Calculated properties

According to ωB97X-D3(BJ), the transition state of the gas-phase protolysis In(CH3)3 + CH3CH(CH3)OH → In(CH3CH(CH3)O)(CH3)2 + CH4 (singlet path) has an In-C distance (breaking bond) of 2.42 Å, a Mayer bond index of the breaking In···C bond of 0.53, a H-O distance (breaking bond) of 1.22 Å, a Mayer bond index of the breaking H···O bond of 0.45, a length of the developing indium–oxygen bond of 2.20 Å and a Mayer bond order (MBO) of the In–O bond being formed of 0.40.
According to r2SCAN meta-GGA, an Ag-for-B substitution (Ag$_{B}$) in B$_{2}$Nb in P6/mmm, no. 191 (remark: not checked against measurements; the ideal crystal is unstable in this method) has an Ag impurity formation energy, referenced to bulk Ag and bulk B of 4.82 eV.
At the HSE06 ΔSCF on r2SCAN+rVV10 geometries level, an S atom (in O2S; bonded to 2 O, and to C of the surface) of reacted SO2 (turned into CH3O2S (with CH3 from the slab, on Si)) on α-cristobalite SiO$_{2}$(101) surface with 2.4 OSi(CH3)3 and 2.4 OH groups per nm² (adsorption density 0.61 nm⁻²) (remark: its lab check passed, but had no case like this; one of several forms of this termination; other products may be lower) shows a binding energy E$_{b}$ of the sulfur 2p3/2 level with respect to the vacuum level of the surface without adsorbates (calibrated to one measured line) of 171.59 eV.
According to LC-ωPBE, a Ge•(Si₂Ge) dangling bond near the relaxed Si$_{0.75}$Ge$_{0.25}$(001)/SiO$_{2}$ boundary (1.4 Å into the Si0.75Ge0.25 from interface 1, total charge 0, reaction: Ge• + H2O → Ge-OH + H) (remark: one path at one site in one model; the bonds that change differ from those named; the released atom ends up bonded, not free; more than one step, with one saddle converged; not checked against measurements) has an energy barrier from the initial state to the transition state of 1.91 eV.
According to rev-vdW-DF2, an ordered monolayer of the sulfonic acid C6H6O3S (R-SO3H → RSO3* + ½ H2, R = phenyl) on bare Ir(111) (4.49 molecules per nm², 2 per cell) (remark: not checked against measurements) has a φ (uncoated substrate) of 5.79 eV.
According to transition-state theory with Eckart tunneling on PW6B95-D3(BJ)//ωB97X-D3(BJ), the gas-phase oxidative addition Ir(hfac)(CO)2 + HCl → IrH(hfac)Cl(CO)2 (hfac: hexafluoroacetylacetonate) (remark: the same calculation in ωB97M-V missed its lab check on rates; may be far slower at low pressure) has a log₁₀[k$_{∞}$(100 °C)/(cm³ molec⁻¹ s⁻¹)] of -25.1, a log₁₀[k$_{∞}$(200 °C)/(cm³ molec⁻¹ s⁻¹)] of -22.6, a log₁₀[k$_{∞}$(300 °C)/(cm³ molec⁻¹ s⁻¹)] of -20.9 and a log₁₀[k$_{∞}$(400 °C)/(cm³ molec⁻¹ s⁻¹)] of -19.7.
According to HISS, an N vacancy near the interface of pseudomorphic Al0.5Ga0.5N on GaN(0001) (6.0 Å into the Al0.5Ga0.5N from interface 1, the Ga face, (0001), of GaN against Al0.5Ga0.5N, at a site bonded to 2 Al + 2 Ga) (remark: one site in one model; one charge is only metastable; the same calculation in HSE06 missed its lab check) has a 0/-1 CTL relative to the GaN VBM of 4.19 eV.
According to transition-state theory with Eckart tunneling on ωB97M-V//ωB97X-D3(BJ), the gas-phase ligand exchange MoO2I2 + Al(N(CH3)2)3 → MoO2(N(CH3)2)I + Al(N(CH3)2)2I (remark: not checked against measurements; overstated, as the saddle lies below the reactants; the pair may be trapped as a complex) has a log10 of the ratio of reaction rate to collision rate at 100 °C in the high-pressure limit of -1.1, a log10 of the ratio of reaction rate to collision rate at 200 °C in the high-pressure limit of -2.4, a log10 of the ratio of reaction rate to collision rate at 300 °C in the high-pressure limit of -3.3 and a log10 of the ratio of reaction rate to collision rate at 400 °C in the high-pressure limit of -3.9.
At the PBEsol on HSE06 geometries level, an Al–Li defect pair (Al$_{Zn}$–Li$_{Zn}$) in GaInO$_{4}$Zn in P2/m, no. 10 (Ga and Zn ordered in rows, charge +1, spin 1/2, about C1 symmetry, nucleus: In with 6 O at 2.15 to 2.26 Å, 3.12 Å from the atom with the most spin) shows a quadrupolar coupling constant C$_{Q}$ of ¹¹⁵In of 200 MHz and a spin density integrated over the atom's Voronoi cell of -0.002 electrons.
At the ωB97M-V//r2SCAN+rVV10 level, HBr on Si(111) terminated by one OH group per surface Si atom (molecular adsorption, coverage 0.87 nm⁻²) (remark: not checked against measurements; an idealized termination; at best metastable, as a reacted form is lower in r2SCAN+rVV10) shows an electronic adsorption energy ΔE$_{ads}$, exothermic negative of -0.21 eV.
According to DFT-LDA, the P21/c monoclinic phase of HfO$_{2}$ with Tm dopants at 6.25% of cation sites and charge-neutralizing O vacancies at 1.56% of sites (zero pressure, one Hf$_{30}$Tm$_{2}$O$_{63}$ SQS) (remark: not checked against measurements) has a min(a$_{pc}$, b$_{pc}$, c$_{pc}$) of 5.067 Å, a middle pseudocubic lattice parameter of 5.153 Å and a longest pseudocubic lattice parameter of 5.228 Å.
According to PBEsol ΔSCF on r2SCAN+rVV10 geometries, a surface W atom (bonded to H and 10 W, and to 2 C and Ru of the adsorbate; 0.3 Å above the adsorbate-free surface's top heavy atom) beside intact adsorbed RuCpEt(CO)2 on clean W(110) (adsorption density 0.88 nm⁻²) (remark: its lab check passed, but had no case like this) has an E$_{B}$(W 4f7/2) (E$_{F}$ = 0, calibrated to one experimental line) of 31.67 eV and a tungsten 4f7/2 core-electron binding energy shift (ΔCEBE) from the same level in the substrate of 0.28 eV.
According to DD-PBE0 on HSE06 geometries, a C–vacancy defect pair (C$_{O}$–V$_{O}$) in ferroelectric orthorhombic HfO$_{2}$ (charge +3, spin 1/2, on the O site with 3 Hf at a mean 2.10 Å and the O site with 4 Hf at a mean 2.18 Å, about C1 symmetry, nucleus: Hf with 5 O at 2.05 to 2.13 Å and 1 C at 2.20 Å, 2.2 Å from the atom with the most spin) (remark: the electron may be partly the host's own) has a spin density integrated over the atom's Voronoi cell of 0.058 electrons.
At the rev-vdW-DF2 level, CH$_{3}$CHOH adsorbed on C$_{2}$H$_{5}$-precovered Ru(0001) with 4.9 C$_{2}$H$_{5}$ per nm² (surface cell area 1.02 nm²) (remark: the layer has a lower arrangement that the search missed; the search may have missed a lower arrangement of the layer) shows a shortest C-Ru distance (adsorbate C, surface Ru) of 2.17 Å, a shortest O-Ru distance (adsorbate O, surface Ru) of 2.20 Å, a d$_{max}$(C-H) within the adsorbate of 1.11 Å, an adsorbate C–C bond length of 1.52 Å, an intra-adsorbate C–O bond length of 1.50 Å and an intra-adsorbate O–H bond length of 0.98 Å.
At the PBEsol ΔSCF on HSE06 geometries level, an N atom (bonded to 1 H at 1.01 Å and 2 Si at 1.71 to 1.75 Å; 5.1 Å from the defect's centre; 2.9 Å into the amorphous Si3N4 from the other interface) at an N vacancy (charge -1; 5.8 Å into the amorphous Si3N4 from the interface) in a stack of SiO$_{2}$ over Si$_{3}$N$_{4}$ (remark: atoms' shifts narrowly missed their lab check; one small model of the interface; a lower structure may be missing) shows a N 1s BE shift vs. the same atom without the defect of -0.16 eV, a N 1s binding-energy shift excluding final-state screening, vs. the same atom with no defect of -0.14 eV and a screening part of the defect-induced N 1s core-level shift (same atom, with vs. without the defect) of -0.02 eV.
At the r2SCAN meta-GGA level, N on Se's site in zinc-blende ZnSe in F-43m (charge -1, Td symmetry, local vibrational mode: the only one, 3-fold degenerate) shows a harmonic ¹⁴N → ¹⁵N isotope shift for the defect N atom of -16.9 cm⁻¹.